Crystal  System  Theory  Remark  Result
clean RuAl(110) slab  Si atom (bonded to 4 Br) of intact adsorbed SiBr4, at a coverage of 1.00/nm²  PBEsol ΔSCF on r²SCAN+rVV10 geometries  not checked against measurements; at best metastable, as a reacted form is lower  Si 2p3/2 CLS relative to Si coordinated to 4 Br in an isolated SiBr4 molecule, with the pre-adsorption surface work function added -2.46 eV
monoclinic HfO2(-111) hydroxylated to 2.3 bridged and 2.3 terminal OH groups/nm²  Si atom (bonded to H and 3 C) of intact adsorbed SiHMe3, at a coverage of 0.76/nm²  HSE06 ΔSCF on r²SCAN+rVV10 geometries  not checked against measurements  core-level Si 2p3/2 binding-energy shift (relative to Si bonded to H and 3 C in gaseous SiHMe3) -0.16 eV
Si(100)-(2×1) with two H atoms per dimer, one at each end  Si atom (in C4H13N2Si; bonded to H and 2 N, and to Si of the surface) of the adsorbed product of the step Si-H* + SiH(NMe2)3 → Si-SiH(NMe2)2* + HNMe2, at a coverage of 0.85/nm²  r²SCAN ΔSCF on r²SCAN+rVV10 geometries  not checked against measurements; the product may have lower forms  core-level Si 2p3/2 binding-energy shift (relative to Si bonded to H and 3 N in gaseous SiH(NMe2)3) -1.18 eV; initial-state part of the Si 2p3/2 shift (relative to Si bonded to H and 3 N in gaseous SiH(NMe2)3) 0.71 eV; final-state (screening) part of the Si 2p3/2 shift (relative to Si bonded to H and 3 N in gaseous SiH(NMe2)3) -1.89 eV
bare Ru(0001)  Si atom (bonded to 2 F, and to 3 Ru of the surface) of intact adsorbed SiF2, coverage 0.99 per nm²  PBEsol ΔSCF on r²SCAN+rVV10 geometries  not checked against measurements  Si 2p3/2 CLS relative to Si coordinated to 2 F in an isolated SiF2 molecule, with the pre-adsorption surface work function added -4.60 eV
α-cristobalite SiO2(101) slab with single (Q3) silanols at a coverage of 4.9 nm⁻²  Si atom (in C4H13N2Si; bonded to H and 2 N, and to O of the surface) of the adsorbed product of the step O-H* + SiH(NMe2)3 → O-SiH(NMe2)2* + HNMe2, at a coverage of 0.61/nm²  HSE06 ΔSCF on r²SCAN+rVV10 geometries  not checked against measurements; the product may have lower forms  core-level Si 2p3/2 binding-energy shift (relative to Si bonded to H and 3 N in gaseous SiH(NMe2)3) 1.14 eV
amorphous InGaZnO4 surface with OH at an areal density of 6.9 nm⁻²  Si atom (bonded to 4 F, and to O of the surface) of intact adsorbed SiF4, at a coverage of 0.86/nm²  HSE06 ΔSCF on r²SCAN+rVV10 geometries  not checked against measurements; one small patch, and a learned potential made the glass; the surface is metastable, as it has a lower form; a bond of the surface opens  Si 2p3/2 XPS peak shift in binding energy, referenced to Si with 4 bonded F neighbours in SiF4 vapour -3.25 eV
pristine tungsten (110) substrate  Si atom (in SiH2; bonded to 2 H, and to 3 W of the surface) of the adsorbed product of the step SiH4 → SiH3* + H*, at a coverage of 0.88/nm²  PBEsol ΔSCF on r²SCAN+rVV10 geometries  not checked against measurements; the product may have lower forms  Si 2p3/2 CLS relative to Si coordinated to 4 H in an isolated SiH4 molecule, with the pre-adsorption surface work function added -2.42 eV
0.5 ML O(3-fold hollow)/Mo(110)-(2×1)  Si atom (bonded to 3 H, and to 2 Mo of the surface) of intact adsorbed Si2H6, at a coverage of 0.89/nm²  r²SCAN ΔSCF on r²SCAN+rVV10 geometries  not checked against measurements; partly dissociated, with a bond stretched by over 18%  Si 2p3/2 CLS (reference: Si bonded to 3 H and Si in Si2H6 gas, adsorbate-free surface WF added) -2.10 eV; initial-state component of the Si 2p3/2 binding-energy shift with respect to Si bonded to 3 H and another Si in the free Si2H6 molecule (vacuum-referenced by adding the adsorbate-free surface's work function) 0.88 eV; screening contribution to the Si 2p3/2 binding energy shift with respect to Si bound to 3 H and Si in gaseous Si2H6 (adsorbate-free surface work function added) -2.98 eV
bare C54-TiSi2(001)  Si atom (in H7NSi3; bonded to 2 H and N, and to Si and Ti of the surface) of reacted trisilylamine (split into H8NSi3 (on Si and Ti) and H (on Si and Ti)), coverage 0.64 per nm²  RPBE ΔSCF on r²SCAN+rVV10 geometries  not checked against measurements; the thin slab distorts; the surface is metastable, as it has a lower form; other products may be lower  Si 2p3/2 binding energy shift relative to Si bonded to 3 H and N in gas-phase SiH3(NSi2H6), with the work function of the adsorbate-free surface added -2.81 eV
Ir(111), with a quarter layer of O in fcc hollows (2×2)  Si atom (in C6H19N3Si; bonded to 3 N, and to O of the surface) of reacted SiH(NMe2)3 (rearranged), coverage 0.98 per nm²  PBEsol ΔSCF on r²SCAN+rVV10 geometries  not checked against measurements; other products may be lower; the hole is probably overscreened in this small cell  core-level Si 2p3/2 binding-energy shift (relative to Si bonded to H and 3 N in gaseous SiH(NMe2)3, after adding the adsorbate-free surface's work function) 1.49 eV
bare TiN(100)  Si atom (bonded to N and 3 C) of intact adsorbed SiMe3(NMe2), coverage 0.86 per nm²  r²SCAN ΔSCF on r²SCAN+rVV10 geometries  not checked against measurements; the hole is probably overscreened in this small cell  core-level Si 2p3/2 binding-energy shift (relative to Si bonded to N and 3 C in gaseous SiMe3(NMe2), after adding the adsorbate-free surface's work function) -0.57 eV; final-state (screening) part of the Si 2p3/2 shift (relative to Si bonded to N and 3 C in gaseous SiMe3(NMe2), after adding the adsorbate-free surface's work function) -1.68 eV
pristine α-Al2O3(0001)  Si atom (bonded to 2 H and 2 N, and to O of the surface) of intact adsorbed SiH2(NEt2)2, at a coverage of 0.73/nm²  r²SCAN ΔSCF on r²SCAN+rVV10 geometries  not checked against measurements; partly dissociated, with a bond stretched by over 18%  core-level Si 2p3/2 binding-energy shift (relative to Si bonded to 2 H and 2 N in gaseous SiH2(NEt2)2) 0.36 eV; initial-state part of the Si 2p3/2 shift (relative to Si bonded to 2 H and 2 N in gaseous SiH2(NEt2)2) 1.38 eV; final-state (screening) part of the Si 2p3/2 shift (relative to Si bonded to 2 H and 2 N in gaseous SiH2(NEt2)2) -1.02 eV